Calculated properties

According to r2SCAN+rVV10, a free-standing (011) slab of polar orthorhombic (Pca21) ZrO2 with 3 cation layers (c as the polar axis, unpassivated, surface polarity assigned as cleaved) (remark: not checked against measurements) has a polymorph energy of the bulk from which the slab was cut, measured from the monoclinic (P21/c) bulk of 34.8 meV per cation.
According to LDA on r2SCAN+rVV10 geometries, a free-standing (010) slab of polar orthorhombic (Pca21) HfO2 with 4 cation layers (bulk polarization along c, pristine surfaces) (remark: not checked against measurements) has a polymorph energy of the bulk from which the slab was cut, measured from the monoclinic (P21/c) bulk of 48.6 meV per cation.
According to r2SCAN+rVV10, a slab model of the tetragonal Hf0.5Zr0.5O2 (110) surface (P42/nmc, free-standing, 6 cation layers) (indexed on a 3.6 × 3.6 × 5.2 Å cell, Hf and Zr in alternate planes, with 1 × (3 O replaced by 2 N) on each face per 26 Å² cell) (remark: not checked against measurements) has a polymorph energy of the bulk from which the slab was cut, measured from the monoclinic (P21/c) bulk of 94.9 meV per cation.